Q: What does DFT (r2SCAN) give for Ge-doped Σ9 (221)[1-10] symmetric tilt grain boundary of fcc Rh (substituting on the most compressed Rh site, one solute atom per 0.87 nm²) (remark: this method missed its lab check)?
A: The segregation energy from a substitutional site in bulk Rh (negative if bound) is 0.01 eV.